| compound | space group | case | functional | third-order anharmonic force in classically sampled thermal configurations as a percent of the harmonic force | percent 4-phonon contribution to τ⁻¹ of heat-carrying phonons | tunnelling contribution as a percentage of thermal conductivity |
|---|---|---|---|---|---|---|
| half-Heusler NdPdBi | - | at 600 kelvin | r²SCAN+rVV10 | 23 | 13 | 2 |
| CaNbSbO<sub>6</sub> | P-31c | at 600 kelvin | r2SCAN | 20 | 10 | 16 |
| disodium tin trioxide | C2/c | at 600 kelvin | r2SCAN | 24 | 17 | 20 |
| Mg7SiN6 | Ibam | at 600 K | r2SCAN | 21 | 14 | 27 |
| Zn<sub>3</sub>Ti<sub>2</sub>O<sub>7</sub> | Cmc2<sub>1</sub> | at 300 kelvin | r2SCAN | 16 | 11 | 33 |
| RbDyO<sub>2</sub> | R-3m | at 600 kelvin | r2SCAN | 26 | 21 | 7 |
| Ca2Nb2O7 | P21 | at 600 K | r2SCAN | 21 | 12 | 59 |
| Cd<sub>2</sub>ZnTe<sub>2</sub>Se | Cmc2<sub>1</sub> | at 300 kelvin | r²SCAN+rVV10 | 23 | 21 | 3 |
| CaBe<sub>2</sub>As<sub>2</sub> | P-3m1 | at 600 kelvin | r2SCAN | 28 | 21 | 2 |
| FeGa | R-3m | at 300 kelvin | r2SCAN | 18 | 7 | 18 |
| barium yttrium oxide | Fd-3m | at 600 kelvin | r2SCAN | 22 | 6 | 13 |
| Ba<sub>2</sub>YInO<sub>5</sub> | Cmc2<sub>1</sub> | at 300 kelvin | r2SCAN | 19 | 11 | 13 |